Computed values

Task: estimate the HSE result for neutral interstitial Li (Liᵢ) in Li₄N₆Si₂Sr₃ (C2/m, monoclinic) (vs. pure elements, 45 atoms/cell) (remark: doubtful: it includes the strain energy of another functional's geometry).
Answer: formation energy E_f 2.3 eV

Q: What does r2SCAN-L give for neutral antisite Ga on the Hf sublattice (GaHf) (14-fold site) in CuGa₂Hf₆ (P-62m, hexagonal) (vs. pure elements, 27 atoms/cell) (remark: doubtful: it includes the strain energy of another functional's geometry)?
A: The formation energy E_f is -0.2 eV.

Q: What does r²SCAN give for a neutral La vacancy defect (VLa) in CaIn₉La₂ (P4/mmm, tetragonal) (vs. pure elements, 24 atoms/cell) (remark: doubtful)?
A: The formation energy E_f is 3.0 eV.

Task: estimate the GGA-PBEsol result for a neutral Bi vacancy defect (VBi) in Ba₂BiCu₃O₆ (P4/mmm, tetragonal) (vs. pure elements, 48 atoms/cell) (remark: doubtful).
Answer: formation energy E_f 3.9 eV

Task: estimate the r²SCAN result for a neutral N vacancy defect (VN) in HfN₂OZr (I4mm, tetragonal) (vs. pure elements, 25 atoms/cell) (remark: doubtful).
Answer: formation energy E_f 4.4 eV

Q: What does HSE give for neutral interstitial Zn (Znᵢ) in SSe₇Zn₈ (R3m, rhombohedral) (vs. pure elements, 48 atoms/cell) (remark: doubtful: it includes the strain energy of another functional's geometry)?
A: The formation energy E_f is 3.3 eV.

Task: estimate the r²SCAN result for a neutral Te interstitial in HgZn2Te3 (Pm) (24-atom cell, from the pure elements).
Answer: formation energy E_f 2.4 eV

Q: What does PBEsol+D3(BJ) give for a neutral F vacancy (site 1 of 3) in MgB2F8 (C2/m) (33-atom cell, from the pure elements) (remark: doubtful: it includes the strain energy of another functional's geometry)?
A: The formation energy E_f is 6.6 eV.

Q: What does r²SCAN give for a neutral Sn vacancy defect (VSn) (site 3 of 6) in GeSiSn₂ (Pm, monoclinic) (vs. pure elements, 24 atoms/cell)?
A: The formation energy E_f is 1.9 eV.

Q: What does SevenNet-l3i5 (machine-learned potential) give for neutral interstitial Cu (Cuᵢ) in CuF₆NaSr (P312, trigonal) (vs. pure elements, 27 atoms/cell)?
A: The formation energy E_f is -2.2 eV.

Task: estimate the WC result for neutral O at an interstitial site (Oᵢ) in BiBr₆InTl₂ (R3, rhombohedral) (vs. pure elements, 30 atoms/cell) (remark: doubtful: it includes the strain energy of another functional's geometry).
Answer: formation energy E_f -0.9 eV

Task: estimate the r2SCAN+rVV10 result for a neutral H vacancy (site 1 of 2) in CaP2O4H4 (C2/c) (66-atom cell, from the pure elements) (remark: doubtful: it includes the strain energy of another functional's geometry).
Answer: formation energy E_f 1.6 eV

Q: What does r2SCAN+D3(BJ) give for neutral antisite P on the Se sublattice (PSe) (6-fold site) in P₂Se₄Zr₅ (C2/m, monoclinic) (vs. pure elements, 33 atoms/cell)?
A: The formation energy E_f is 0.0 eV.

Q: What does r²SCAN give for a neutral Zr vacancy in YZrSe3 (P-1) (30-atom cell, from the pure elements)?
A: The formation energy E_f is 1.5 eV.

Task: estimate the r²SCAN result for a neutral Sr vacancy defect (VSr) (8-fold site) in Hf₃O₁₂Sr₄Ti (P-1, triclinic) (vs. pure elements, 40 atoms/cell).
Answer: formation energy E_f 9.6 eV

Q: What does SevenNet-0 (machine-learned potential) give for a neutral C vacancy defect (VC) in CHf₂Sb (P6₃/mmc, hexagonal) (vs. pure elements, 32 atoms/cell)?
A: The formation energy E_f is 2.5 eV.

Q: What does r²SCAN give for neutral antisite Al on the Ag sublattice (AlAg) (site 2 of 2) in Ag₃Al₆Zn (P-3m1, trigonal) (vs. pure elements, 40 atoms/cell)?
A: The formation energy E_f is 0.5 eV.

Task: estimate the r²SCAN result for a neutral Mo vacancy defect (Va_Mo) in MoN₄TiV₂ (P3m1, trigonal) (vs. pure elements, 32 atoms/cell).
Answer: formation energy E_f 2.6 eV

Task: estimate the SevenNet-0 (machine-learned potential) result for a neutral O interstitial in Sn2Ge3 (Cm) (30-atom cell, Sn-rich).
Answer: formation energy E_f -1.8 eV

Q: What does r²SCAN give for a neutral Hf vacancy defect (VHf) in HfMnRhTi (P4mm, tetragonal) (vs. pure elements, 32 atoms/cell)?
A: The formation energy E_f is 3.7 eV.

Task: estimate the GGA-PBEsol result for a neutral Ca vacancy in Ca3Y3AgS8 (R-3m) (30-atom cell, from the pure elements) (remark: doubtful).
Answer: formation energy E_f 4.2 eV

Q: What does MACE-MPA-0+D3(BJ) (machine-learned potential) give for a neutral H interstitial in Rb2H2SeO2Cl4 (Cmc21) (44-atom cell, from the pure elements)?
A: The formation energy E_f is -0.5 eV.

Task: estimate the r²SCAN result for a neutral S vacancy defect (VS) (next to 1 Cd and 3 Zn) in Cd₃S₂Te₆Zn₅ (Cm, monoclinic) (vs. pure elements, 32 atoms/cell).
Answer: formation energy E_f 3.1 eV

Q: What does GGA-PBEsol give for a neutral Pt vacancy defect (VPt) (site 3 of 3) in AlPt₄Si₃Sr₂ (P-4m2, tetragonal) (vs. pure elements, 30 atoms/cell)?
A: The formation energy E_f is 2.7 eV.

Task: estimate the r2SCAN+D3(BJ) result for neutral interstitial Nb (Nbᵢ) in NbS₈V₂W (Pmm2, orthorhombic) (vs. pure elements, 24 atoms/cell) (remark: doubtful: it includes the strain energy of another functional's geometry).
Answer: formation energy E_f -1.8 eV

Q: What does HSE give for neutral antisite Al on the Sb sublattice (AlSb) (site 1 of 4) in AlAsGa₄Sb₄ (Imm2, orthorhombic) (vs. pure elements, 30 atoms/cell) (remark: doubtful: it includes the strain energy of another functional's geometry)?
A: The formation energy E_f is 2.7 eV.

Q: What does HSE give for neutral He at an interstitial site (Heᵢ) in Al₂Ti₃W (P4/mmm, tetragonal) (vs. pure elements, 24 atoms/cell) (remark: doubtful: it includes the strain energy of another functional's geometry)?
A: The formation energy E_f is 3.7 eV.

Task: estimate the HSE result for neutral antisite Pt on the Ni sublattice (PtNi) (14-fold site) in Al₅Ni₂Pt₂Ru (P4mm, tetragonal) (vs. pure elements, 40 atoms/cell) (remark: doubtful: it includes the strain energy of another functional's geometry).
Answer: formation energy E_f -1.0 eV

Q: What does GGA-PBEsol give for a neutral Sc vacancy defect (Va_Sc) (site 1 of 2) in O₆Sc₂VZn (P1, triclinic) (vs. pure elements, 30 atoms/cell)?
A: The formation energy E_f is 6.1 eV.

Task: estimate the HSE result for a neutral S vacancy (site 1 of 4) in Cd4HgS4Se (Cm) (30-atom cell, from the pure elements).
Answer: formation energy E_f 3.0 eV

Task: estimate the SevenNet-0 (machine-learned potential) result for neutral antisite Yb on the Cd sublattice (YbCd) (6-fold site) in Cd₂Yb (P6₃/mmc, hexagonal) (36-atom supercell, Yb-rich conditions).
Answer: formation energy E_f 0.0 eV

Task: estimate the HSE result for a neutral O vacancy defect (VO) (site 4 of 4) in CuLa₃O₆ (Cmc2₁, orthorhombic) (vs. pure elements, 40 atoms/cell).
Answer: formation energy E_f 1.0 eV